Calculated properties

| Compound | Space group | Case | Functional | Remark | Relaxation energy (charge -1, from the geometry of charge 0) [eV] | Huang Rhys factor (charge -1, from the geometry of charge 0) |
|---|---|---|---|---|---|---|
| monoclinic HfO2 | P21/c | Sn on Hf's site, net spin 0 μB at charge 0 and 1 μB at charge -1 | DFT-HSE06 | one charge is never the lowest (negative U); from an extrapolated curve; such values missed their lab check | 1.11 | 23 |